formula; symmetry; system; method; result
TiNb3O6; R-3; wavelength: 589; HSE06 with independent particles; electronic dielectric constant ε_∞ (HSE06, IPA) 8.27
Cu2InAlSe2S2; P1; -; HSE06 with independent particles; "electronic dielectric constant ε_∞ (HSE06, IPA) 6.33; HSE06 absorption coefficient at 248 nm 46.60 per μm"
ZrOTe; P4/nmm; wavelength: 589; HSE06 with independent particles; electronic dielectric constant ε_∞ (HSE06, IPA) 9.46
silver(II) oxide; P21/c; wavelength: 589; HSE06 with independent particles; electronic dielectric constant ε_∞ (HSE06, IPA) 9.24
KTl2MoF6; Fm-3m; -; HSE06 with independent particles; "electronic dielectric constant ε_∞ (HSE06, IPA) 2.78; HSE06 absorption coefficient at 193 nm 16.105 per μm"
BaGa2As2; P21/c; wavelength: 589; HSE06 with independent particles; electronic dielectric constant ε_∞ (HSE06, IPA) 10.92
In2TeS2; I41md; -; HSE06 with independent particles; "electronic dielectric constant ε_∞ (HSE06, IPA) 5.60; HSE06 absorption coefficient at 248 nm 77.31 per μm"
In2Te2Se; Cc; -; HSE06 with independent particles; "electronic dielectric constant ε_∞ (HSE06, IPA) 7.61; HSE06 absorption coefficient at 248 nm 101.23 per μm"
LiSrSb; Pnma; -; HSE06 with independent particles; "electronic dielectric constant ε_∞ (HSE06, IPA) 8.42; HSE06 absorption coefficient at 193 nm 122.32 per μm"
stannite Cu2ZnSiTe4; -; -; HSE06 with independent particles; "electronic dielectric constant ε_∞ (HSE06, IPA) 8.78; HSE06 absorption coefficient at 248 nm 106.28 per μm"
Ag2In2TeSe3; C2; -; HSE06 with independent particles; "electronic dielectric constant ε_∞ (HSE06, IPA) 7.10; HSE06 absorption coefficient at 248 nm 62.36 per μm"
barium monoferrite (BaFe2S4); I4/m; -; HSE06 with independent particles; "electronic dielectric constant ε_∞ (HSE06, IPA) 6.28; HSE06 absorption coefficient at 193 nm 72.42 per μm"